| compound | space group | system | functional | result | expt. |
|---|---|---|---|---|---|
| La17MnSn6O36 | P1 | - | r2SCAN, from the elastic constants | compressional wave speed in the polycrystal 4.92 km s⁻¹; v_t (polycrystal) 2.38 km s⁻¹; elastic Debye temperature 307 K | - |
| BiGa2Sm5 | I4/mcm | - | DFT-r2SCAN | crystallographic density D_x 8.01 g/cm^3; E_hull (compound itself excluded from the hull) 3 meV per atom; density of states at the Fermi level 0.75 per eV per atom | - |
| Pd5Ca6(011) | Immm | - | DFT-r2SCAN | surface energy 0.78 J m-2 | - |
| BeZnTe2 | P-4m2 | - | DFT-r2SCAN | r2SCAN high-frequency relative permittivity 7.35 | - |
| In2AuPd | P-3m1 | - | DFT-r2SCAN | surface energy for the energetically favored orientation and termination 0.75 J m-2; WF of the most easily formed facet in its most stable termination 4.00 eV | - |
| YRh2Sn | I4/mmm | - | DFT-r2SCAN | average volume per atom 18.0 Å^3/atom | - |
| wurtzite ZnTe(11-20) | - | - | DFT-r2SCAN | valence band maximum below the vacuum level 5.44 eV | ZnTe (phase not stated): ionisation energy 5.76 eV (photothreshold) |
| Ag2BaGe2 | I4/mmm | - | r2SCAN+rVV10 | bulk modulus B_0 68 GPa | - |
| Mg3Al4Mo(HPO4)4(PO4)4·8H2O | P1 | - | PBE0 | average volume per atom 10.3 Å^3/atom | - |
| CdAg2GeTe2Se2(100) | C2 | sites: 1 | the study of adsorption in the RPA (on RPBE's orbitals and r2SCAN+rVV10's structures) | ΔE_ads of CO at the RPA level 0.10 eV | - |
| Cr2SiO4 | Fddd | - | DFT-HSE06 | magnetic moment 0.00 Bohr magnetons per atom | - |
| Ga3Ni2(10-10) | P-3m1 | spin-unpolarized | DFT-r2SCAN | surface energy 1.55 J m-2 | - |